Calculated properties

HfPtAl (101̄0) [No. 189], d_slab = 12.3 Å
functional: PBEsol
DOS within ~0.2 eV of EF: 0.560 states/eV per atom

Sr₂In₃Bi₂ (110) [No. 12], d_slab = 9.5 Å
functional: optB88-vdW
DOS within ~0.2 eV of EF: 0.438 states/eV per atom

RuRhPtAl₃ (010) [No. 38], d_slab = 6.2 Å
functional: PBEsol
DOS within ~0.2 eV of EF: 0.507 states/eV per atom

IrCoNi2Al4 [I4mm]
functional: r²SCAN
DOS within ~0.2 eV of EF: 0.530 states/eV per atom